crystal, symmetry, system, method, remark, result, measured
K2FeIO6, R-3m, transition: Néel, r²SCAN linear response, -, molecular-field Néel point from a linear-response calculation 163 K; θ_CW (linear response) -361 K, -
BaCaS2, R-3m, -, r²SCAN+rVV10, -, formation enthalpy -2.4 eV atom⁻¹, -
monoclinic (C₂H₆O)₂(Br₂), "C2, monoclinic", -, r²SCAN+D4, -, theoretical lowest direct bandgap 2.60 eV, -
tetragonal ScNi₄Zn₃, "P4/mmm, tetragonal", -, GGA-PBE, -, magnetization M 0.0 μB per atom, -
tetragonal Rb₄MnF₆, "P4/mmm, tetragonal", -, r²SCAN+U, -, formation enthalpy -2.9 eV atom⁻¹, -
Ce2N2Se, P-3m1, -, r²SCAN, -, volume per atom 19 Å³ per atom, -
Rb2CuVS4, C2, -, r²SCAN+rVV10, -, formation enthalpy -1.2 eV atom⁻¹, -
monoclinic Rb₃Sc₃Sn₂Se₁₀, "C2/m, monoclinic", -, r²SCAN+rVV10, -, theoretical band-gap energy 0.8 eV, -
CaPtB, P213, -, GGA-PBE, -, formation enthalpy -0.6 eV atom⁻¹, -
tetragonal CaMn₂N₂, "P4₂/nmc, tetragonal", -, r²SCAN, -, theoretical density 4.24 g/cc; decomposition energy (negative if stable) 39 meV atom⁻¹; cohesive energy 4.38 eV atom⁻¹, -
orthorhombic RaCrSe₃, "Pnma, orthorhombic", -, GGA-PBEsol, -, largest local moment 2.04 μ_B; saturation magnetic polarisation J_s 0.00 T; absolute DOS spin polarization at E_F 0.0 %; energy gain of the FM state over the most stable alternative spin configuration -31 meV per magnetic atom, -
hexagonal TlRh₂SbO₆, "P6₃/m, hexagonal", -, r²SCAN+rVV10, -, bulk modulus K 71 GPa, -
c-zirconium(IV) nitride, -, -, r²SCAN, -, theoretical lowest direct bandgap 1.01 eV, band gap 1.6 eV (cubic (c-Zr3N4))
monoclinic ordered Mn₂Br₂.₅Cl₂.₅, "Cm, monoclinic", -, r²SCAN+rVV10, -, magnetization M 1.3 μB per atom, -
orthorhombic NbPtSi, "Pnma, orthorhombic", -, r²SCAN, -, G-modulus 90.2 GPa; Young's modulus E 239 GPa, -
rhombohedral K₂Mn₃F₁₂, "R3̄m, rhombohedral", -, r²SCAN+U, -, formation enthalpy -2.8 eV atom⁻¹, -
monoclinic Lu₄BiO₄I, "P2/m, monoclinic", -, optB86b-vdW, -, volume per atom 18 Å³ per atom, -
rhombohedral Rb₃AuC₄, "R3̄m, rhombohedral", -, "r²SCAN, under hydrostatic pressure", -, bulk modulus from hydrostatic compression 18 GPa, -
tetragonal Li₇PH₄, "I4/mmm, tetragonal", -, "PBEsol, harmonic", -, "lowest non-acoustic phonon frequency at Γ using the PBEsol functional (negative values denote imaginary modes) 184 cm-1; highest zone-centre vibrational frequency in PBEsol neglecting LO–TO splitting 1285 cm-1; minimum phonon wavenumber over wave vectors that double the unit cell (DFT-PBEsol, negative when imaginary) 105 cm-1; largest imaginary phonon frequency from PBEsol (shown as negative, 0 if none) 0 cm-1; maximum phonon frequency (PBEsol) 1295 cm-1; PBEsol mean phonon frequency ⟨ω⟩ 499 cm-1", -
Ag3Cr2P2S10, Cm, -, r²SCAN+rVV10, -, theoretical density 3.83 g/cc; decomposition energy (negative if stable) 100 meV atom⁻¹; cohesive energy 3.62 eV atom⁻¹, -
monoclinic Rb₂UCl₄F₂, "C2/m, monoclinic", -, r²SCAN+U, -, volume per atom 29 Å³ per atom, -
monoclinic Bi₃RuI₂, "C2/m, monoclinic", -, r²SCAN+rVV10, -, volume per atom 32 Å³ per atom, -
cubic Ti₆Ni₈Be₁₅, "Fm3̄m, cubic", -, r²SCAN, -, magnetization M 0.0 μB per atom, -
LaCu2O4, C2/c, -, r²SCAN, the magnetic order is undecided, largest local moment 0.56 μ_B; saturation magnetic polarisation J_s 0.00 T; energy gain of the FM state over the most stable alternative spin configuration 0.0 meV per magnetic atom, -